Compound & Symmetry & System & Functional & Remark & Result \\
\hline
reaction Ru(tmm)(CO)3* + O* → Ru(CH2C(CH)CH2)(CO)3* + OH* on Ru(0001) precovered with 10.1 O per nm² & - & 1.59 nm² cell, tmm: trimethylenemethane & r2SCAN+rVV10//rev-vdW-DF2 & the same calculation in rev-vdW-DF2 missed its lab check on clean surfaces' barriers & activation energy relative to the separately adsorbed reactants 1.63 eV \\
AlN (aluminum nitride) & - & Si in an interstitial position, direction-averaged, defect charge +4, carrier-phonon scattering not included & HSE06 (partly with r2SCAN force constants) + T-matrix and Boltzmann transport & the same calculation in r2SCAN missed its lab check on dopants that give free carriers; the defect's scattering is probably a little low; rough, as an atom is too loosely held to be harmonic & κ$_L$ at 300 K with 1 × 10¹⁷ defects/cm³ 338 W/(m·K); k$_L$ (300 K, defect conc. 1e18 cm⁻³) 325 W/(m·K); k$_L$ (300 K, defect conc. 1e19 cm⁻³) 253 W/(m·K); κ$_L$ at 300 K with 1 × 10²⁰ defects/cm³ 104 W/(m·K); phonon thermal conductivity at 300 K and a defect density of 1 × 10²¹ cm⁻³ 28.2 W/(m·K) \\
orthorhombic Sc$_3$RhC$_4$ & Immm & structure optimized with r2SCAN, axes chosen so that c > b > a & LAK & the lattice has imaginary phonons at 295 K in one or more functionals & ρλ along the a axis at constant λ 14.0 ×10⁻¹⁶ Ω m²; product of bulk resistivity and electron mean free path for current along b, with constant mean free path 11.8 ×10⁻¹⁶ Ω m²; ρ₀λ product along c (constant mean free path approximation) 93.9 ×10⁻¹⁶ Ω m²; constant-mean-free-path ρλ (harmonic mean over the three principal axes) 18.0 ×10⁻¹⁶ Ω m² \\
quartz (silica) & P3$_2$21 & P-for-Si substitution adjacent to H in an interstitial position, charge +1, spin 1/2, about C1 symmetry, nucleus: H with 1 O at 0.96 Å, part of the defect, 3.22 Å from the atom with the most spin & DD-PBE0 on HSE06 geometries & this charge is never the stable one & ¹H Fermi contact coupling -0.01 MHz; electron–nuclear dipolar coupling A$_{dip}$ of ¹H (A∥ = A$_{iso}$ + 2A_dip) 1.32 MHz; integrated spin magnetization in the atom's Voronoi volume 0.001 electrons \\
P42/nmc tetragonal modification of ZrO$_2$ & - & epitaxially strained to the (001) plane of the polar phase at -3% biaxial strain, in its own lowest-energy orientation & PBEsol & not checked against measurements & calculated E$_g$ 4.00 eV \\
layered hexagonal phase of ZnO with a magnesium cation fraction of 8.33%, constrained to stay flat & - & fully relaxed, single Zn$_{44}$Mg$_4$O$_{48}$ SQS & LDA & not checked against measurements & energy relative to the wurtzite phase 106.6 meV per formula unit \\
reaction Mo((CH3)3CN)2(N(CH3)2)* → Mo((CH3)3CN)(N(CH3)2)* + (CH3)3CN* on Mo(321) & - & - & harmonic transition-state theory on optB88-vdW//rev-vdW-DF2 & the same calculation in rev-vdW-DF2 missed its lab check on barriers & log10 of the forward rate coefficient in s⁻¹ at 200 °C 7.1; log10 of the forward rate coefficient in s⁻¹ at 300 °C 8.0; log10 of the forward rate coefficient in s⁻¹ at 400 °C 8.7 \\
aqueous oxidation of the Si-Si bond of SiF-Si at a corner of a ten-atom cage cut from silicon and capped with H, as on a (111) face (a cluster model of silicon) by HO2⁻ & - & 1 M etchant, +3 explicit H2O, multi-step oxidation & ωB97M-V/SMD//B3LYP-D4 & this method missed its lab check; the change with temperature is unreliable & Gibbs free energy of activation ΔG‡ at 80 °C for the greatest climb from the reactants or any previously reached minimum (whether or not on the path) 62.6 kJ/mol; decadic logarithm of the Eyring–Polanyi rate per bond in s⁻¹ at 80 °C with etchant at 1 mol dm⁻³ 3.6 \\
monoclinic hafnium oxide & - & Tc-for-Hf substitution, total magnetic moment 1 μB for q = +2 and 2 μB for q = +1 & r2SCAN & this method missed its lab check & ε(2+/+) − E$_v$ 0.56 eV; E$_c$ − ε(2+/+) 4.02 eV \\
a-Al$_2$O$_3$ with an OH site density of 7.2 sites/nm² & - & reaction O-H* + SiCl4 → O-SiCl3* + HCl, supercell area of 1.11 nm² & rev-vdW-DF2//r2SCAN+rVV10 & r2SCAN+rVV10 missed its lab check on barriers; a higher saddle may lie on the way; one patch of a glass that a learned potential made; other bonds change too; the slab has a lower form & energy of the transition state with respect to the separated reactants -0.52 eV \\
cubic NiSi$_2$ (nickel disilicide) & Fm$\bar{3}$m & Si on Ni's site paired with interstitial Ni, most stable of the geometries considered & PBEsol + dilute-defect thermodynamics & not checked against measurements; which defect holds an off-stoichiometry is unsure & E$_f$^eff (300 °C, stoichiometric) 3.50 eV; apparent defect formation energy at 300 °C, 0.2 at.% excess Ni 3.79 eV; apparent defect formation energy at 300 °C, 0.2 at.% excess Si 3.08 eV \\
beta-gallium oxide & C2/m & F in an interstitial position, charge state -1, free-carrier scattering neglected, defect concentration 1 × 10²⁰ cm⁻³, directionally averaged & HSE06 (partly with r2SCAN force constants) + T-matrix and Boltzmann transport & the same calculation in r2SCAN missed its lab check on dopants that give free carriers; the defect's scattering is probably a little low & phonon thermal conductivity at 200 K 22.4 W/(m·K); phonon thermal conductivity at 400 K 10.6 W/(m·K); phonon thermal conductivity at 600 K 7.12 W/(m·K) \\
CH$_3$CHO* on Ir(211) & - & - & detailed balance with unit sticking on optB88-vdW//rev-vdW-DF2 & the same calculation in rev-vdW-DF2 missed its lab check on binding energies & log₁₀ of the desorption rate coefficient in s⁻¹ at 200 °C 0.7; log₁₀ of the desorption rate coefficient in s⁻¹ at 300 °C 3.6; log₁₀ of the desorption rate coefficient in s⁻¹ at 400 °C 5.6 \\
fluorinated anatase TiO$_2$(101), with 10.3 F per nm² & - & top Ti atom (originally bonded to 4 O and 2 F) carrying 2 Cl (the surface has 2 F fewer), cell area 1.16 nm² & r2SCAN+rVV10 & a state may be metastable & Ti Bader charge 2.26 e; total ligand charge by Bader partitioning -1.04 e; displacement of the Ti atom toward the vacuum 0.08 Å; shortest bond length between the Ti atom and the surface 1.93 Å; number of unbroken bonds between the Ti atom and the surface 4 \\
gaseous SnH & - & name: tin monohydride & ωB97X-D3(BJ) & - & tin–hydrogen distance 1.768 Å \\
InGaZnO$_4$ in the amorphous phase & - & O vacancy (charge +1; the missing O was bonded to 1 In, 1 Ga and 1 Zn; nearest metals Ga at 1.8 Å, In at 2.1 Å, Zn at 2.7 Å, Zn at 3.0 Å and Ga at 3.4 Å) & HSE06 on r2SCAN geometries & not checked against measurements; a learned potential made the glass; this form is never the stable one in HSE06 & rms EPR linewidth ΔB$_{rms}$ (whole pattern, In, Ga and H hyperfine structure) 286.1 mT; overall ESR hyperfine broadening from In, Ga and H nuclei (standard deviation σ, single dominant nucleus excluded) 33.6 mT; spin participation ratio (as a fraction of a cell of about 170 atoms) 0.044 \\
V_O–N complex near the a-Al$_2$O$_3$/a-InGaZnO$_4$ interface & - & z = 2.0 Å into amorphous Al$_2$O$_3$, with z = 0 at interface 1 & HSE06 & one site in one model; shallow levels aren't counted; includes a wider rearrangement of the stack & stable defect charge at E$_F$ − E$_V$ = 0, with E$_V$ that of a-InGaZnO$_4$ 3 e; stable charge q with the Fermi energy at the amorphous InGaZnO$_4$ conduction-band edge -1 e \\
gas-phase dissociation BCl2(acac)⁻ → BCl(acac)⁻ + Cl & - & acac: acetylacetonato & ωB97M-V//ωB97X-D3(BJ) & not checked against measurements & ΔE$_{diss}$(0 K) 4.43 eV \\
amorphous In-Zn-O with In:Zn = 1:1 & - & In atom (neighbours O at 2.12, 2.12, 2.12, 2.18, 2.28 and 2.62 Å; nearest metal Zn at 3.24 Å), non-defective cell, melt-quench realization 3 & LAK ΔSCF on r2SCAN geometries & not checked against measurements; a learned potential made the glass & In 3d binding energy relative to the average for indium in the defect-free film 0.39 eV \\
Si (silicon) & - & Ir at a substitutional site & r2SCAN with HSE06 band edges & unreliable, as a larger cell changes the relaxation energy greatly & average phonon energy for hole capture in charge state 0 35 meV \\
isolated system of one neutral platinum atom and one neutral gold atom & - & minimum-energy electronic state among those found & scalar-relativistic r2SCAN & - & HOMO level at 0.45 Å separation -2.99 eV; HOMO level at 0.5 Å separation -3.69 eV; HOMO level at 0.6 Å separation -5.60 eV; HOMO level at 0.7 Å separation -6.52 eV; HOMO level at 0.8 Å separation -6.46 eV; HOMO level at 0.9 Å separation -6.18 eV \\
cubic Ge (germanium) & Fd$\bar{3}$m & [100] tensile test at a constant confining pressure of 8 GPa, other stresses relaxed, stress and strain measured from the hydrostatically compressed state & PBEsol & past the first instability in r2SCAN & true stress at 22.5% tensile strain 18.2 GPa; true stress at 23.8% tensile strain 17.7 GPa; true stress at 25% tensile strain 16.9 GPa \\
C dangling bond (backed by three Si, a C adatom over a second-layer C) with N in place of the C near the interface of SiO2 on the polar faces of 4H-SiC & - & 0.4 Å into the amorphous SiO$_2$ from interface 1, the Si face (0001) of 4H-SiC against SiO$_2$ & HSE06 & one site in one model & integrated spin density in charge state 0 0.00 Bohr magnetons; closest-neighbor bond length of the N atom, to Si, charge state 0 1.773 Å; partial charge of the nitrogen atom from intrinsic atomic orbitals, charge state 0 -1.04 e \\
surface reaction CH$_2$CHC(O)CHCHCHC* + O* ⟶ CH$_2$CHC(O)CHCCHC* + OH* on the Ni(111) slab & - & - & optB88-vdW//rev-vdW-DF2 & the same calculation in rev-vdW-DF2 missed its lab check; close to its periodic image, so may depend on the cell's size & activation energy relative to the separately adsorbed reactants 1.55 eV \\
otherwise H-terminated Si(001)-(2×1) with rebonded SB steps & - & reaction PH3(g) → PH2* + H* (dissociative adsorption; PH2 goes to the Si atom and H to the Ge atom) at two neighbouring rebonded atoms at a step's foot (bare Si and bare Ge), surface supercell of 4.73 nm² & r2SCAN+rVV10 & this method missed its lab check on barriers & E$_a$ (relative to the adsorbed state) 0.16 eV; E$_{TS}$ − E(separated reactants) -1.00 eV; activation energy for the back reaction 1.27 eV \\
a-InGaZnO (In:Ga:Zn = 2:2:1) & - & O atom (neighbours Ga at 1.87 Å (which has 4 O), Ga at 1.95 Å (5 O), In at 2.16 Å (5 O), Zn at 2.24 Å (6 O)), non-defective cell, melt-quench realization 3 & r2SCAN & not checked against measurements; a learned potential made the glass & O 1s binding energy shift in the initial-state approximation, relative to the O mean in the pristine film 0.44 eV \\
β-Si3N4(0001) with 6.0 OH and 6.0 NH per nm² & - & reaction O-H* + Hf(OiPr)4 → O-Hf(OiPr)3* + iPrOH (Hf(OiPr)4 = tetraisopropoxohafnium), 1.50 nm² cell & HSE06-D3(BJ)//r2SCAN+rVV10 & not checked against measurements; the slab has a lower form & final-state energy with products adsorbed, relative to reactants at infinite separation -1.69 eV; ΔE, separated reactants → separated products -0.87 eV; ΔE$_{des}$ (gaseous product) 0.82 eV \\
Si adatom on NiSi(010) (MnP-type, Ni/Si-terminated) & - & bulk-terminated surface & r2SCAN + transition-state theory with r2SCAN vibrations & this method missed its lab check on pure metals' adatoms; its lowest form is Si on Ni's site plus Ni adatom; this ideal face wouldn't be stable in equilibrium & log₁₀(D$_∥$ / cm² s⁻¹) of the defect at 300 °C, parallel to [100] -8.0 \\
hexagonal SiC (silicon carbide) & P6$_3$mc & recoiling C atom, 4H polytype, on one of the polytype's inequivalent sites, bonded to 4 Si, 192-atom cell at 0 K, kicked about 3° off [11-20], 36° from pointing at a bonded neighbour, on a line that passes 0.2 Å from the C atom 3.1 Å ahead, one trajectory after a recoil of 20.6 eV & RPBE on r2SCAN geometries & not checked against measurements & trajectory maximum of E$_{pot}$ − E$_{pot}$(perfect crystal) 16.63 eV \\
H_i defect in amorphous In-Ga oxide, cation ratio In:Ga = 3:1 & - & mean value over the sites & HSE06 (relaxed in HSE06) & a learned potential made the glass; not checked against measurements & lowest single-hop barrier for proton transfer to another O, charge +1 0.56 eV \\
lanthanum-doped Ga$_{0.75}$Sc$_{0.25}$N, rocksalt phase, doping level 2.08% of cation sites & - & fully relaxed, single Ga$_{35}$Sc$_{12}$LaN$_{48}$ SQS & r2SCAN & the same calculation in r2SCAN+rVV10 missed its lab check & energy relative to the wurtzite phase 539.5 meV per formula unit \\
orthorhombic Ir$_2$Si & Pnma & cell setting with b < a < c & r2SCAN & - & lattice constant a 5.283 Å; unit-cell edge length b 3.984 Å; c 7.670 Å \\